Simulation summary

fluorinated (111) surface of cubic bixbyite In₂O₃ with 3.4 bridging F atoms per nm², surface In atom (bonded to 4 O and F, and to Cl of the adsorbate; 1.2 Å below the adsorbate-free surface's top heavy atom) beside reacted SiMe3Cl (split into C3H9FSi (with F from the slab, with no bond to the surface) and Cl (on In)), coverage 0.56 × 10¹⁴ cm⁻² | PBEsol ΔSCF on r²SCAN+rVV10 geometries (remark: its lab check passed, but had no case like this; other products may be lower) | In 3d5/2 binding energy shift relative to the substrate peak 0.52 eV